Task: estimate the GGA-PBEsol result for a neutral missing arsenic atom (site 6 of 6) in ordered Ga0.625Al0.375As0.75Sb0.25 (space group Pm) (32-atom cell).
Answer: theoretical gap between filled and empty levels 0.000 eV

Task: estimate the HSE result for In substituting for Mn (site 2 of 2) in MnSb2Te4 (space group P-1) (1 in 4) (remark: not the ground state; doubtful: the moment doesn't fit the electron count, so bands are partly filled on this k-mesh).
Answer: theoretical gap between filled and empty levels 0.000 eV, net spin moment of the cell 15 μB and largest spin moment on one atom 4.409 μB

Q: What does GGA-PBEsol give for a germanium atom occupying a tin lattice site in tin mercury sulfide (SnHgS2) (space group P-3m1) (1 in 9)?
A: The theoretical gap between filled and empty levels is 0.000 eV.

Q: What does HSE give for a neutral Ga-on-Sb antisite (site 1 of 2) in Ga8N3P3Sb2 (space group Pm) (32-atom cell)?
A: The theoretical gap between filled and empty levels is 0.000 eV.